Computed values

H-modified W(110) (28.3 H nm⁻² added to the bare surface), recoil ejection of H from the surface, kick along the outward normal to the H atom, which has 1 H-W bond to the surface and is outermost, 0.85 nm² cell at 0 K / PBEsol on r2SCAN geometries (remark: the same calculation in r2SCAN missed its lab check on differences between elements' cohesive energies) / ΔE for removal of neutral H to infinity (all atoms frozen): 2.62 eV
the aqueous cleavage of the Si-O bond of Si(NH2)2(OH)-OSiH3 (a cluster model of silicon oxynitride) by F⁻, 3 further explicit waters, etchant at 1 mol/L, associative path / LC-ωPBE-D3(BJ)/SMD//B3LYP-D4 (remark: this method missed its lab check) / Gibbs free energy barrier at 25 °C (largest rise from the reactants or any preceding minimum): 76.9 kJ/mol / base-10 logarithm of the per-bond Eyring rate in s⁻¹ at 25 °C and an etchant concentration of 1 mol L⁻¹: -0.7
aqueous-phase rupture of the Si–O linkage in Si(OSiH3)2F-OSiH3, a cluster mimicking SiO2, by OH⁻ in the presence of N(CH3)4⁺, 3 further explicit waters, etchant at 1 mol/L, its parts already together, associative path / ωB97M-V/C-PCM//B3LYP-D4 (remark: this method missed its lab check; the change with temperature is unreliable) / log10 k (Eyring, per bond, k in s⁻¹, 80 °C, 1 M preassociated etchant): 3.9
amorphous InGaZnO4, O atom (neighbours Ga at 1.89 Å (which has 4 O), Zn at 2.00 Å (4 O), Zn at 2.12 Å (4 O), Zn at 2.13 Å (4 O); 2.41 Å from the defect) at an O vacancy (charge 0; the missing O was bonded to 1 In and 3 Zn; nearest metals In at 1.5 Å, Zn at 2.0 Å, Zn at 2.1 Å, Zn at 2.2 Å and Ga at 3.9 Å) / LAK ΔSCF on r2SCAN geometries (remark: not checked against measurements; a learned potential made the glass) / core-electron binding energy shift ΔCEBE of O 1s from the O mean in the defect-free film: 0.57 eV
RuCl4(g) + 2/3 B2H6(g) → Ru(s) + 4/3 BCl3(g) + 2 H2(g) / ωB97M(2) with measured sublimation enthalpies (remark: the same calculation in ωB97M-V missed its lab check) / heat of reaction at 298 K (ΔH): -4.51 eV
polar orthorhombic (Pca2_1) HfO2, Al on 6.25% of cation sites, Y on 6.25% of cation sites, compensating O vacancies on 3.12% of O sites, stress-free, one quasi-random Hf28Al2Y2O62 cell, uniform polarization reversal with the polar and spacer layers swapping roles / DFT-PBEsol (remark: not checked against measurements; the polar phase is strongly distorted) / ferroelectric switching barrier: 33.3 meV per formula unit / E_reversed − E_initial (dopants fixed in place): 25.8 meV per formula unit / c-axis spontaneous polarization, half the polarization change on switching: 34.5 μC/cm2
dissociation of gaseous SnH3(NiPr2) into SnH3 and NiPr2 / PBE0-D3(BJ)//ωB97X-D3(BJ) (remark: not checked against measurements) / dissociation energy at 0 K: 2.36 eV
Ni(111) with adsorbed CH2CNHC / RPBE//rev-vdW-DF2 (remark: the same calculation in rev-vdW-DF2 missed its lab check) / formation energy relative to CH4(g), NH3(g) and H2(g): 5.85 eV
MoCl5 on bare alpha-Al2O3(0001), coverage 0.73 per nm², reacted: split into MoCl4 (on Al and O) and Cl (on Al), 1 Mo-Cl bond opened / ωB97M-V//r2SCAN+rVV10 (remark: not checked against measurements; other products may be lower) / energy of reactive adsorption from the gas phase, negative for exothermic adsorption: -3.15 eV
B2 NiAl (Pm-3m) / rev-vdW-DF2 (remark: not checked against measurements) / harmonic formation free energy at 200 °C: -0.651 eV atom⁻¹ / harmonic formation free energy at 300 °C: -0.650 eV atom⁻¹ / harmonic formation free energy at 400 °C: -0.649 eV atom⁻¹
cyclo[CH2CH2CH2CH2CH2] adsorbed on Si-terminated NbSi2(10-12) / detailed balance with unit sticking on optB88-vdW//rev-vdW-DF2 (remark: the same calculation in rev-vdW-DF2 missed its lab check on binding energies) / lg(k_des/s⁻¹) at T = 200 °C: 10.5 / lg(k_des/s⁻¹) at T = 300 °C: 11.3 / lg(k_des/s⁻¹) at T = 400 °C: 11.9
B1-phase GaN with Zn occupying 8.33% and Hf occupying 8.33% of cation sites, stress-free, one quasi-random Ga40Zn4Hf4N48 cell / r2SCAN+rVV10 (remark: not checked against measurements) / a lattice parameter: 4.258 Å
gaseous Fe(C6H6), name: (benzene)iron / PBE0-D3(BJ)//ωB97X-D3(BJ) (remark: not checked against measurements; a ground state's spin is unsure) / adiabatic electron affinity (AEA): 0.49 eV / anion vertical detachment energy: 0.48 eV
amorphous Ga-Zn-O with Ga:Zn = 1:5, O atom (bonded to 1 Ga and 3 Zn; 3.78 Å from the defect) at interstitial H (charge -1; as a hydroxyl; nearest metals Zn at 2.2 Å, Ga at 2.3 Å, Zn at 2.5 Å, Zn at 2.6 Å and Zn at 2.7 Å) / DFT-r2SCAN (remark: not checked against measurements; a learned potential made the glass; metals trap two of the electrons, and in HSE06 such forms are almost never as stable as charge +1; includes a lasting rearrangement of the glass; without the cell's charged background, about 0.2 eV higher per unit of positive charge; with the core hole its sign may differ) / O 1s binding energy shift without final-state effects, relative to the O average in the defect-free film: 0.10 eV / initial-state chemical shift of the O 1s XPS binding energy from the same atom's defect-free value: -0.17 eV
gas-phase dissociation InMe(NH3)⁺ → In(NH3) + CH3⁺ / ωB97M-V//ωB97X-D3(BJ) (remark: not checked against measurements) / dissociation energy at 0 K: 5.45 eV
product complex of the gas-phase ligand exchange Al(CH3CH(CH3)O)(CH3)2 + Zn(C2H5)2 → Al(C2H5)(CH3)2 + Zn(CH3CH(CH3)O)(C2H5), singlet / ωB97X-D3(BJ) / S_rel (298 K, 1 bar, separated reactants as zero): -210.8 J/(mol K) / C–Zn distance for the extra bond between the two reactants: 2.17 Å / bond order (Mayer) of the additional C···Zn bonding interaction between the reactants: 0.54 / sum of Hirshfeld atomic charges Σq over the fragment from reactant 1: -0.05 e
unimolecular decomposition of SbCl2I(g) to SbCl2(g) and I(g) / ωB97M-V//ωB97X-D3(BJ) (remark: not checked against measurements) / dissociation energy at 0 K: 2.02 eV
C6H6 adsorbed on Si-terminated C54-TiSi2(111) precovered with 17.6 Si per nm², 1.82 nm² cell / optB88-vdW//rev-vdW-DF2 (remark: the same calculation in rev-vdW-DF2 missed its lab check on clean surfaces; the layer is metastable) / E_ads (negative if bound): -0.57 eV
cubic tantalum metal (Ta) (Im-3m), diffusion of interstitial Ag / optB86b-vdW on r2SCAN geometries (remark: not checked against measurements; activation energies built on it missed their lab check) / migration energy for three-dimensional diffusion: 0.11 eV
clean AlAs(110), reaction Al(CH3)3(g) → Al(CH3)2* + CH3* (dissociative adsorption; Al(CH3)2 goes to the As atom and CH3 to the Al atom) at two bonded surface atoms (bare Al and bare As), 1.36 nm² cell / r2SCAN+rVV10 / ZPE(TS) − ZPE(adsorbed state): -0.03 eV / ZPE contribution to the saddle-point energy relative to the separated reactants: 0.05 eV / zero-point vibrational energy (ZPVE) correction to the adsorption energy of the reactant before it reacts: 0.08 eV / zero-point correction to ΔE_rxn, from the separated reactants to the product: 0.05 eV
4H-SiC(0001) surface with each topmost Si atom terminated by one H, band of the Si-H stretch of SiH bonded to three C (the lower in wavenumber of 2 such; 2 modes per cell) at the reacting site after the step Si-H* + HfCl4 → Si-HfCl3* + HCl, 1.0 nm² cell / DFT-PBEsol (remark: not checked against measurements; the product may have lower forms) / IR band intensity per simulation cell (electric field along the surface normal): 110 km/mol
aqueous-phase rupture of the Si–Ge linkage in Si(GeH3)(OH)2-GeH3, a cluster mimicking SiGe, by OH⁻ in the presence of N(CH3)4⁺, 3 further explicit waters, etchant at 1 mol/L, its parts already together, associative path / ωB97M-V/SMD//B3LYP-D4 (remark: this method missed its lab check; ωB97M-V's barriers for Ge and SiGe are far above those from measured etch rates) / gas-phase electronic contribution to ΔG‡ at 25 °C: 43.2 kJ/mol / solvation contribution to the Gibbs free energy of activation (implicit solvent, 25 °C): -1.5 kJ/mol / zero-point correction to the Gibbs free energy barrier at 25 °C: -0.5 kJ/mol / thermal enthalpy contribution to the Gibbs free energy of activation at 25 °C: -4.6 kJ/mol / entropic barrier −TΔS‡ at 25 °C: 13.8 kJ/mol
AP-stacked bilayer PtS2 along the sliding path from AbC AcB to AbC BaC, under a vertical pressure of 8 GPa, sites lettered from the bottom, anions in capitals / optB86b-vdW (remark: not checked against measurements; sensitive to the choice of valence shells) / Frenkel-Kontorova shear soliton energy: 1.633 eV/nm / E_DW (tensile wall, FK model): 2.719 eV/nm / width of a tensile domain wall in the Frenkel–Kontorova model: 2.74 nm
transition state of the gas-phase protolysis Ni(CH2CHCH2)Cp + CH3OH → Ni(CH2CHCH2)(CH3O) + CpH, singlet path / ωB97X-D3(BJ) / length of the Ni-C bond being cleaved: 2.23 Å / Mayer bond order (MBO) of the Ni–C bond being broken: 0.77 / length of the H-O bond being cleaved: 1.39 Å / Mayer bond order (MBO) of the H–O bond being broken: 0.26 / d(Ni–O) of the forming bond: 1.88 Å / MBO(Ni···O) for the bond being formed: 0.56